DFT results

| formula | symmetry | method | K_0 [GPa] |
|---|---|---|---|
| YAgZrS4 | Imma, no. 74 | DFT (PBEsol) | 72 |